ωB97X-D3(BJ) gives the transition state for gas-phase ligand exchange between Ni(CH<sub>2</sub>CHCH<sub>2</sub>)<sub>2</sub> and GeH<sub>4</sub> to give NiH(CH<sub>2</sub>CHCH<sub>2</sub>) and GeH<sub>3</sub>CH<sub>2</sub>CHCH<sub>2</sub> (reaction path with spin multiplicity 1) a Ni-C distance (breaking bond) of 2.04 Å, a Ni-C Mayer bond order (breaking bond) of 1.12, a Ge-H distance (breaking bond) of 2.35 Å, a Ge-H Mayer bond order (breaking bond) of 0.12, a Ni-H distance (forming bond) of 1.47 Å and a Ni-H Mayer bond order (forming bond) of 0.71.